r2SCAN run on orthorhombic Sr2AuGe3 (Fmmm) finished: B0 = 59 GPa
r2SCAN run on trigonal Hf6CN2 (P-31m) finished: B0 = 172 GPa
r2SCAN+rVV10 run on monoclinic Ca4Fe9O17 (C2) finished: B0 = 157 GPa
r2SCAN run on rhombohedral BiZnO3 (R3) finished: B0 = 131 GPa